{"formula": "Ti2PdSiGe", "sg": "Pmc21", "xc": "DFT-LDA", "electronic DOS in a window of about ±0.4 eV centered on the Fermi energy [states/eV per atom]": 0.632, "excess enthalpy over a mechanical mixture of P4/mbm Ti₂PdSi₂ and P4/mbm Ti₂PdGe₂ [meV/atom]": 2.710}